Simulation summary

W(110) (clean surface), C atom (in CH3; bonded to 3 H, and to 3 W of the surface) of reacted Pt(MeCp)Me3 (split into C8H13Pt (on W) and CH3 (on W)), adsorption density 0.88 nm⁻² | r2SCAN ΔSCF on r2SCAN+rVV10 geometries (remark: not checked against measurements; other products may be lower) | core-level C 1s binding-energy shift (relative to C bonded to 3 H and Pt in gaseous Pt(MeCp)Me3, after adding the adsorbate-free surface's work function): -0.22 eV
clean anatase TiO₂(101), C atom (bonded to 2 H, C and S) of intact adsorbed EtSH, adsorption density 0.86 nm⁻² | HSE06 ΔSCF on r2SCAN+rVV10 geometries (remark: not checked against measurements) | core-level C 1s binding-energy shift (relative to C bonded to 2 H, C and S in gaseous EtSH): -0.44 eV
hydroxylated bixbyite In2O3(111), with 3.4 bridging OH per nm², C atom (in C3H9Si; bonded to 3 H and Si; one of 3 alike) of reacted SiMe3Cl (split into C3H9Si (on O) and Cl (on In)), coverage 0.56 per nm² | r2SCAN ΔSCF on r2SCAN+rVV10 geometries (remark: not checked against measurements; other products may be lower) | core-level C 1s binding-energy shift (relative to C bonded to 3 H and Si in gaseous SiMe3Cl): -2.27 eV | initial-state part of the C 1s shift (relative to C bonded to 3 H and Si in gaseous SiMe3Cl): -1.27 eV | final-state (screening) part of the C 1s shift (relative to C bonded to 3 H and Si in gaseous SiMe3Cl): -1.00 eV
low-cristobalite SiO₂ (101) facet terminated by single silanols at 4.9/nm², C atom (in C7H17HfN2O2; bonded to 2 H, N and C; one of 2 alike) of the adsorbed product of the step O-Hf(NEtMe)3* + HCOOH → O-Hf(NEtMe)2(O2CH)* + HNEtMe (earlier: Hf(NEtMe)4 binds at O-H and loses NEtMe as HNEtMe), adsorption density 0.61 nm⁻² | r2SCAN ΔSCF on r2SCAN+rVV10 geometries (remark: not checked against measurements; the product may have lower forms) | core-level C 1s binding-energy shift (relative to C bonded to 2 H, N and C in gaseous Hf(NEtMe)4): 0.04 eV | initial-state part of the C 1s shift (relative to C bonded to 2 H, N and C in gaseous Hf(NEtMe)4): 0.60 eV | final-state (screening) part of the C 1s shift (relative to C bonded to 2 H, N and C in gaseous Hf(NEtMe)4): -0.56 eV
Ge(100)-(2×1), with one H on each dimer atom, C atom (in C2H5; bonded to 2 H and C, and to Ge of the surface) of the adsorbed product of the step Ge-H* + ZnEt2 → Ge-Et* + ZnHEt, coverage 0.78 per nm² | r2SCAN ΔSCF on r2SCAN+rVV10 geometries (remark: not checked against measurements; the product may have lower forms) | core-level C 1s binding-energy shift (relative to C bonded to 3 H and C in gaseous ZnEt2): -1.64 eV | initial-state part of the C 1s shift (relative to C bonded to 3 H and C in gaseous ZnEt2): 0.90 eV | final-state (screening) part of the C 1s shift (relative to C bonded to 3 H and C in gaseous ZnEt2): -2.54 eV
SiO2 on 4H-SiC(1-100), C atom (bonded to 1 C at 1.55 Å and 3 Si at 1.93 to 1.96 Å; bonded to the added C; 1.1 Å into the 4H-SiC from the interface) at interstitial C (charge 0; 0.9 Å into the 4H-SiC from the interface) in a stack | HSE06 ΔSCF (remark: atoms' shifts narrowly missed their lab check; one small model of the interface; includes a wider rearrangement of the stack; atoms move off their sites) | core-level C 1s binding-energy shift (relative to the same atom without the defect): 0.91 eV
Si-terminated bare CoSi₂(111) surface (outermost trilayer Si-Co-Si), C atom (in C8H24N4Ta; bonded to 3 H and N; one of 8 alike) of reacted Ta(NMe2)5 (split into C8H24N4Ta (on Co and Si) and C2H6N (on Si)), adsorption density 0.91 nm⁻² | RPBE ΔSCF on r2SCAN+rVV10 geometries (remark: not checked against measurements; other products may be lower) | core-level C 1s binding-energy shift (relative to C bonded to 3 H and N in gaseous Ta(NMe2)5, after adding the adsorbate-free surface's work function): -0.18 eV
amorphous Al₂O₃ with 7.2 OH groups/nm², C atom (in a molecule with no bond to the surface; bonded to H, 2 C and Ru; one of 10 alike) of intact adsorbed RuCp2, adsorption density 0.90 nm⁻² | r2SCAN ΔSCF on r2SCAN+rVV10 geometries (remark: not checked against measurements; one small patch, and a learned potential made the glass; the surface is metastable, as it has a lower form) | core-level C 1s binding-energy shift (relative to C bonded to H, 2 C and Ru in gaseous RuCp2): -0.67 eV | initial-state part of the C 1s shift (relative to C bonded to H, 2 C and Ru in gaseous RuCp2): 0.16 eV | final-state (screening) part of the C 1s shift (relative to C bonded to H, 2 C and Ru in gaseous RuCp2): -0.83 eV
pristine (0001) facet of β-phase Si₃N₄, C atom (in CHF; bonded to H and F, and to N of the surface) of reacted CHF3 (split into CHF (on N) and 2 × F (on Si)), adsorption density 0.67 nm⁻² | PBEsol ΔSCF on r2SCAN+rVV10 geometries (remark: not checked against measurements; the surface is metastable, as it has a lower form; other products may be lower; less sure, as electrons probably drifted into a level that the hole pulls down) | core-level C 1s binding-energy shift (relative to C bonded to H and 3 F in gaseous CHF3): -5.00 eV
hydroxyl-terminated hexagonal La₂O₃(0001) with a surface OH density of 10.0 nm⁻², C atom (in C3H7AlO; bonded to 3 H and C; one of 2 alike) of the adsorbed product of the step O-H* + O-AlMe(OiPr)* → (O)2Al(OiPr)* + CH4 (earlier: AlMe2(OiPr) monomer binds at O-H and loses Me as CH4), adsorption density 0.83 nm⁻² | HSE06 ΔSCF on r2SCAN+rVV10 geometries (remark: not checked against measurements; one of several forms of this termination; the surface is metastable, as it has a lower form; the product may have lower forms; a little less sure, as it converged slowly) | core-level C 1s binding-energy shift (relative to C bonded to 3 H and C in gaseous AlMe2(OiPr)): -1.10 eV
F-terminated m-HfO₂(1̄11) (18.3 F nm⁻²), C atom (bonded to N and 2 C; one of 2 alike) of intact adsorbed benzotriazole, adsorption density 0.76 nm⁻² | HSE06 ΔSCF on r2SCAN+rVV10 geometries (remark: not checked against measurements; the surface is metastable, as it has a lower form; a bond of the surface opens) | core-level C 1s binding-energy shift (relative to C bonded to N and 2 C in gaseous benzotriazole, a mean over 2 such atoms): 1.29 eV
clean AlN(101̄0) surface, C atom (bonded to H and 2 C, and to Al of the surface; C-C 1.41 to 1.48 Å, C-surface Al 2.14 Å) of adsorbed Pt(MeCp)Me3 (with a ligand detached from its metal), adsorption density 1.08 nm⁻² | r2SCAN ΔSCF on r2SCAN+rVV10 geometries (remark: not checked against measurements; partly dissociated, with a bond stretched by over 18%) | core-level C 1s binding-energy shift (relative to C bonded to H, 2 C and Pt in gaseous Pt(MeCp)Me3, 1.41, 1.43 and 2.33 Å from its heavy neighbours): -1.15 eV | initial-state part of the C 1s shift (relative to C bonded to H, 2 C and Pt in gaseous Pt(MeCp)Me3, 1.41, 1.43 and 2.33 Å from its heavy neighbours): -0.10 eV | final-state (screening) part of the C 1s shift (relative to C bonded to H, 2 C and Pt in gaseous Pt(MeCp)Me3, 1.41, 1.43 and 2.33 Å from its heavy neighbours): -1.05 eV